Simulation summary

Calculations on a H-on-Te substitution in sphalerite zinc telluride (charge +1, H relaxed off the site, like an interstitial beside a vacancy) with HSE06 yield a distance from H to Zn (the 2 nearest Zn among the neighbors of H and of its starting site) of 1.80 Å, a stretching force constant between H and Zn (the 2 nearest Zn among the neighbors of H and of its starting site) of 1.5 eV/Å², a distance from H to Zn (the 3rd to 4th nearest Zn among the neighbors of H and of its starting site) of 4.03 Å and a stretching force constant between H and Zn (the 3rd to 4th nearest Zn among the neighbors of H and of its starting site) of -0.1 eV/Å².